We ran HSE06 hybrid DFT on W5CrN6 (P3m1, #156) and found that its maximum site-projected spin moment is 2.035 Bohr magnetons.